crystal & symmetry & system & functional & density of states within about 0.2 eV of the Fermi level [states/eV per atom] \\
\hline
LaYAgZn (110) & F-43m, cubic & 10.3 Å thin film & r²SCAN+SOC & 0.820 \\
La3Ga2Ge4 & - & thin (001)-oriented layer, thickness t ≈ 8 Å (ordered-cell indices) & hybrid DFT (HSE06) & 0.367 \\